{"compound": "cubic K₂NaCrF₆", "space_group": "Fm3̄m", "method": "BEEF-vdW", "largest atomic spin magnetic moment [μ_B]": 2.795}
{"compound": "(101̄0) rhombohedral MnPtF₆ surface", "space_group": "R3̄", "system": "4.5-Å-thick slab", "method": "r²SCAN", "remark": "not the ground state", "largest atomic spin magnetic moment [μ_B]": 3.269}
{"compound": "Mg₂MnCl₆", "system": "two-dimensional (2D) nanosheet", "method": "GGA-PBEsol", "largest atomic spin magnetic moment [μ_B]": 4.447}
{"compound": "(101̄0) trigonal BaMnP₂Se₈ surface", "space_group": "P3̄", "system": "5.3-Å-thick slab", "method": "r²SCAN", "largest atomic spin magnetic moment [μ_B]": 3.924}